Computed values

With r2SCAN+rVV10, we obtain for the rhombohedral Ga2O3(10-11)/BaNiO3(11-20) interface an ideal work of separation of 0.99 J m-2, a shortest interatomic distance across the interface of 1.98 angstrom and an interface dipole potential of 1.58 eV.